Simulation summary

- Si₃₆N₂₂C₂₈H₅₄ model of a-SiCN:H at 39 at% H, reaction Si-N + H2O → Si-OH + H-N of one molecule with one Si-N bond, at one 1.79 Å bond picked for a low product, with the attacked Si bonded to 4 N, and the leaving N to 3 Si at angles of 112° and 127° to the bond, with the molecule beside it, before it reacts: r2SCAN+rVV10 (remark: the glass is a bond-switching model) distance between the attacked Si and the leaving N 1.80 Å, internuclear distance r between the attacked silicon and the oxygen of the attacking molecule 1.98 Å, d(O_molecule–H_transferred) 1.05 Å, r(leaving N···transferred H) 2.56 Å